Simulation summary

Crystal; Symmetry; Case; Functional; Atomic volume [Å^3/atom]
Hg3Zn3SeTe5; P3m1; +1% biaxial strain in the (0001) plane; r2SCAN meta-GGA; 31.4